Simulation summary

tetragonal N1 Nb1 Ti2 Zn1 (space group P4/mmm) / r2SCAN / magnitude of e²qQ/h at the Nb site: 96.9 MHz / max. NQR freq. (Nb): 16.1 MHz / Vzz(Zn): 1.52 ×10²¹ V/m² / asymmetry parameter η of the Zn EFG tensor: 0.00 / magnitude of e²qQ/h at the Zn site: 4.50 MHz / max. NQR freq. (Zn): 1.35 MHz
tetragonal Co1 Mn2 Rh9 (space group P4/mmm) / r2SCAN / magnitude of e²qQ/h at the Co site: 35.2 MHz / max. NQR freq. (Co): 7.54 MHz
hexagonal Ce1 Pd1 Sb1 (space group P6₃/mmc) / r2SCAN / magnitude of e²qQ/h at the Sb site: 128 MHz / max. NQR freq. (Sb): 38.4 MHz
SrLa7Cu3ZnO16 (space group P1) / r2SCAN / magnitude of e²qQ/h at the Zn site: 22.5 MHz / max. NQR freq. (Zn): 6.75 MHz